First-principles data

r2SCAN+rVV10 run on a-SiO₂ surface, OH coverage 4.1 nm⁻², reaction O-H* + O-Mo(NtBu)2(NMe2)* → (O)2Mo(NtBu)2* + HNMe2 (later ligand exchange; following O-H* + Mo(NtBu)2(NMe2)2 → O-Mo(NtBu)2(NMe2)* + HNMe2; the grafted Mo is bonded to one O of the surface), 1.45 nm² surface cell (remark: this method missed its lab check on barriers; may be largely strain; one patch of a glass that a learned potential made) finished: E_a = 0.61 eV, ΔE‡_rev (adsorbed products) = 0.58 eV, effective energy barrier including the desorption step (largest climb from any state to any later state) = 0.73 eV